* (112)-oriented ordered Ge0.5Si0.5Se2 surface (space group I-4): r²SCAN surface energy 0.49 J/m2
* (321)-oriented Tc5Si3 surface (space group I4/mcm): PBEsol surface energy 2.58 J/m2
* (010)-oriented Ca2CdO3 surface (space group Cmcm): r²SCAN surface energy 0.83 J/m2
* (100)-oriented perovskite DyRhO3 surface: r²SCAN surface energy 1.87 J/m2